We ran ωB97M-V//r2SCAN+rVV10 on acetic acid adsorbed on bare Si0.5Ge0.5(100), with buckled dimers (p(2×2)) (coverage 0.82 per nm², intact) (remark: the same calculation in r2SCAN+rVV10 missed its lab check; one random arrangement of the alloy) and found that its electronic adsorption energy ΔE_ads, exothermic negative is -1.44 eV.
We ran ωB97M-V//r2SCAN+rVV10 on AlMe2Cl adsorbed on Si(100)-(2×1), with one H on each dimer atom (coverage 0.85 per nm², intact) (remark: not checked against measurements; counts from the monomer, though the vapour can be largely dimers) and found that its electronic adsorption energy ΔE_ads, exothermic negative is -0.66 eV.
When SiH3Cl adsorbate on the (101) surface of α-cristobalite SiO2 with a single silanol coverage of 4.9 per nm² (coverage 0.61 per nm², intact) is calculated with r2SCAN+rVV10 (remark: this method missed its lab check), the electronic adsorption energy ΔE_ads, exothermic negative is -0.38 eV.
We ran r2SCAN+rVV10 on H2O adsorbed on bare WC(0001), ending in W (coverage 1.14 per nm², intact) (remark: this method missed its lab check) and found that its electronic adsorption energy ΔE_ads, exothermic negative is -0.84 eV.